DFT results

Compound  Space group  Functional  Remark  Average distance from the P site to its first coordination shell [angstrom]
trigonal MgGeP₂  P3m1, no. 156  r2SCAN meta-GGA  doubtful: the result may have an error that comes from the set-up or the analysis  2.461